Calculated properties

When Bi3Ta2N3O4 (I-4m2) is calculated with GGA-PBE, the calculated band gap is 0.00 eV.
We ran DFT-LDA on KAgIn₂S₄ (I4̄, No. 82) and found that its calculated band gap is 0.74 eV.
We ran HSE06@PBE on BaAl₂HfO₆ (P4/mmm, No. 123) (pressurized to 6 GPa) and found that its calculated band gap is 3.83 eV.
We ran HSE on cubic lead(II) titanate (Pm3̄m, No. 221) (starting from the Pm-3m structure) and found that its calculated band gap is 2.71 eV.
When Mg4GeSiO8 (C2/m) is calculated with HSE06@PBE, the calculated band gap is 4.92 eV.
We ran r²SCAN on Na2NiTiO4 (P2/m) and found that its calculated band gap is 1.69 eV.
When YSb (yttrium monoantimonide) (F4̄3m, No. 216) is calculated with HSE, the calculated band gap is 2.16 eV.
We ran GGA-PBEsol on Cd₂SeTe (P3m1, No. 156) (+3% (0001) biaxial strain) and found that its calculated band gap is 0.24 eV.